Computed values

FePO in P21/c by HSE06 → max. atomic spin moment m_s 1.169 μ_B
manganese disulfide in R-3m, (0001)-plane biaxial strain: +3.6% by PBEsol+SOC → max. atomic spin moment m_s 3.019 μ_B, magnitude of the largest atomic orbital magnetic moment 0.002 μ_B; vs observed: unstrained MnS2 (pyrite, Pa-3): ordered moment = 5 μB (for Mn)